| Compound | Symmetry | Case | Method | Remark | Result | expt. |
|---|---|---|---|---|---|---|
| dhcp Al | P63/mmc | (0001) biaxial strain, ε = +1.5% | DFT-r2SCAN | - | D(E) averaged from about 0.2 eV below to about 0.2 eV above E_F 0.356 states/eV per atom; average electron speed at the Fermi level 13.67 10⁵ m/s; energy relative to the unstrained structure 4.752 meV per atom; average in-plane stress (tensile positive) 2.558 GPa | - |
| Ag1 K2 Li1 O4 Pb1 | Cm | - | HLE16 | doubtful | hole effective mass (harmonic mean over directions) 4.832 mₑ | - |
| C1 F1 K1 O3 Sr1 | P-6m2 | (0001) biaxial strain, ε = -1% | DFT-PBEsol | - | ε_⊥ (normal to the (0001) plane) 0.371 % | - |
| Co1 Pd5 | R32 | - | DFT-PBEsol | - | lattice parameter a 4.693 Å; c lattice constant 13.34 Å; crystal density 11.57 g/cm^3; average nearest-neighbor distance 2.702 Å; distance from cobalt to the closest atom in its first coordination shell 2.709 Å; distance from cobalt to the furthest atom in its first coordination sphere 2.714 Å | - |
| Ti3Ni3GeSi2 | Imm2 | on the lattice of Ti3Pt3GeSi2 | DFT-PBEsol | - | calculated direct gap E_g,dir 0.696 eV | - |
| Sr2FeCuO4 | C2/m | at 4.5 GPa | HISS | - | net spin moment 0.00 μB per atom | - |
| Mg3MoO6 | C2/m | - | DFT-r2SCAN | - | calculated band gap 2.07 eV | - |
| TaTiPtSe6 | Cm | at 1 GPa | r2SCAN+rVV10 | - | calculated band gap 0.00 eV | - |
| Pd3 Rh2 | R-3m | external pressure of 4 GPa | DFT-r2SCAN | - | D(E) averaged from about 0.2 eV below to about 0.2 eV above E_F 1.641 states/eV per atom | - |
| Au3Cd2AsO6 | C2/m | - | MACE-MPA-0 (machine-learned potential) | - | lowest Γ-point phonon frequency excluding acoustic modes (imaginary reported as negative) 19.66 cm^-1 | - |
| BaTi2GaO6 | Cm | - | DFT-PBEsol | - | net spin moment 0.07 μB per atom | - |
| hexagonal K3Bi | P63/mmc | external pressure of 4 GPa | DFT-PBEsol | without LO-TO splitting | top zone-centre optical mode 167 cm^-1 | - |
| rhombohedral GeTe | - | applied [1-100]–[11-20] shear of +1.5% | HSE12 | - | calculated band gap 0.71 eV | unstrained GeTe (R3m): optical gap = 0.8 eV (crystalline, approximate absorption edge, probably Burstein-shifted above the true gap) |
| Bi2 Se3 Sn3 Te3 | C2/m | (010) biaxial strain, ε = +2% | EV93 | - | D(E) averaged from about 0.4 eV below to about 0.4 eV above E_F 0.297 states/eV per atom | - |
| Ga1 Mg1 Ni2 | P4/mmm | - | PBEsol+DMFT | - | long-time d-shell moment in the paramagnet (maximum over sites) 0.065 μ_B; maximum equal-time d-shell moment 0.920 μ_B; quasiparticle mass enhancement factor m*/m_b 1.249 | - |
| CaAuCd3 | I4mm | - | DFT-HSE06 | - | calculated band gap 0.00 eV | - |
| Fe3 Nb1 | Pm-3m | - | DFT-r2SCAN | doubtful | average volume per atom 12.9 A^3/atom | - |
| Br6 Cd1 Cr1 K1 | P312 | - | SCAN | - | largest atomic spin magnetic moment 2.961 μ_B | - |
| Mg2Zn3S5 | Imm2 | - | DFT-HSE06 | - | distance from sulfur to the furthest atom in its first coordination sphere 2.445 Å | - |
| Cu3 Fe2 Ge1 | P63/mmc | - | DFT-r2SCAN | - | crystal density 8.320 g/cm^3; average nearest-neighbor distance 2.464 Å; lattice parameter a 4.761 Å; c lattice constant 7.624 Å; mean distance between the iron site and the 16 closest atoms 2.801 Å | - |
| Ir1 Mo1 Ni3 Ru3 | P-4m2 | in the MoIrCo3Ni3 lattice | v2-sregTM | - | D(E) averaged from about 0.2 eV below to about 0.2 eV above E_F 0.969 states/eV per atom | - |
| CaSnCl4 | C2/m | - | rev-vdW-DF2 | - | calculated direct gap E_g,dir 3.026 eV | - |
| Bi1 K1 O6 Zr2 | R3 | - | MACE-MPA-0 (machine-learned potential) | - | modulus of rigidity (Hill average) 55.43 GPa; Hill-averaged Young's modulus 139.2 GPa; elastic stiffness constant C11 191.2 GPa; elastic stiffness constant C12 74.77 GPa; elastic stiffness constant C13 44.16 GPa; elastic stiffness constant C33 155.0 GPa | - |
| C18H10Cl2O2Te2 | P21/c | - | rVV10 | - | heat of formation -0.13 eV per atom | - |